Computed values

SiO2 (amorphous, 4.1 surface OH per nm²), adsorbed product of the step O-H* + O-Si(nPr)(OMe)2* → (O)2Si(nPr)(OMe)* + MeOH (earlier: Si(nPr)(OMe)3 binds at O-H and loses OMe as MeOH), surface coverage 0.69 nm⁻²
functional: r²SCAN on r²SCAN+rVV10 geometries
remark: one small patch, and a learned potential made the glass; the surface is metastable, as it has a lower form; the product may have lower forms
E_vac(with adsorbate) − E_vac(without adsorbate): -0.48 eV

Al2O3 (amorphous, 7.2 surface OH per nm²), intact adsorbed TiCl4, surface coverage 0.90 nm⁻²
functional: r²SCAN on r²SCAN+rVV10 geometries
remark: one small patch, and a learned potential made the glass; the surface is metastable, as it has a lower form
E_vac(with adsorbate) − E_vac(without adsorbate): 0.71 eV

amorphous HfO2 surface with F at an areal density of 6.7 atoms/nm², reacted MoO2Cl2 (split into ClMoO2 (on Hf and O) and Cl (on Hf)), surface coverage 0.84 nm⁻²
functional: r²SCAN on r²SCAN+rVV10 geometries
remark: one small patch, and a learned potential made the glass; the surface is metastable, as it has a lower form; other products may be lower
E_vac(with adsorbate) − E_vac(without adsorbate): 0.33 eV

bare, unpassivated amorphous InGaZnO4, reacted MoO2Cl2 (split into ClMoO2 (on Ga and O) and Cl (on Zn)), surface coverage 0.86 nm⁻²
functional: r²SCAN on r²SCAN+rVV10 geometries
remark: one small patch, and a learned potential made the glass; other products may be lower
E_vac(with adsorbate) − E_vac(without adsorbate): -0.03 eV

Si(100)-(2×1), with one Cl on each dimer atom, reacted AlEt3 (split into C4H10AlCl (with Cl from the slab, with no bond to the surface) and C2H5 (on Si)), coverage 0.85 per nm²
functional: r²SCAN on r²SCAN+rVV10 geometries
remark: other products may be lower
E_vac(with adsorbate) − E_vac(without adsorbate): 0.01 eV

AlN(10-10) (clean surface), reacted H2O2 (split into O2 (on Al) and 2 × H (on N)), surface coverage 1.08 nm⁻²
functional: r²SCAN on r²SCAN+rVV10 geometries
remark: other products may be lower
E_vac(with adsorbate) − E_vac(without adsorbate): 0.81 eV

(0001) face of beta-Si3N4 bearing 6.0 NH2 and 6.0 NH species per square nanometre, adsorbed product of the step N-H* + N-SiHCl2* → (N)2SiHCl* + HCl (earlier: SiHCl3 binds at N-H and loses Cl as HCl), surface coverage 0.67 nm⁻²
functional: r²SCAN on r²SCAN+rVV10 geometries
remark: the product may have lower forms
E_vac(with adsorbate) − E_vac(without adsorbate): 0.52 eV